DFT results

ωB97M-V//ωB97X-D3(BJ) predicts that the gas-phase dissociation n-C3F7OCH3⁻ (in loosely held pieces) → CH3OCF2CFCF3⁻ + F (parent molecule: heptafluoropropyl methyl ether) (remark: not checked against measurements) has a reaction energy for dissociation at 0 K of 3.46 eV.

ωB97M-V//ωB97X-D3(BJ) predicts that the gas-phase fragmentation [C3F3]⁺ → [CF2]⁺ + C2F (parent molecule: trifluoropropargyl radical) (remark: not checked against measurements) has a reaction energy for dissociation at 0 K of 7.30 eV.

ωB97M-V//ωB97X-D3(BJ) gives the gas-phase dissociation Sn(NMe2)4⁻ → Sn(NMe2)3 + NMe2⁻ (remark: not checked against measurements) a reaction energy for dissociation at 0 K of 2.22 eV.

ωB97M-V//ωB97X-D3(BJ) gives loss of I⁻ from gaseous MnI3⁻ to give MnI2 (remark: not checked against measurements) a reaction energy for dissociation at 0 K of 2.39 eV.

ωB97M-V//ωB97X-D3(BJ) predicts that the gas-phase dissociation MoO2Cl2(SMe2)⁻ → MoOCl2(SMe2)⁻ + O (remark: not checked against measurements) has a reaction energy for dissociation at 0 K of 6.02 eV.

ωB97M-V//ωB97X-D3(BJ) gives AuF⁺ → F⁺ + Au (gas phase) (remark: not checked against measurements; includes a large, rough spin-orbit shift) a reaction energy for dissociation at 0 K of 9.73 eV.

ωB97M-V//ωB97X-D3(BJ) gives the gas-phase dissociation acac⁻ → CH3C(O)CHCO + CH3⁻ (parent molecule: the neutral radical of the acetylacetonato ligand) (remark: not checked against measurements) a reaction energy for dissociation at 0 K of 3.88 eV.

ωB97M-V//ωB97X-D3(BJ) predicts that the gas-phase dissociation InMe(NEt2)⁺ → In(NEt2)⁺ + CH3 (remark: not checked against measurements) has a reaction energy for dissociation at 0 K of 1.86 eV.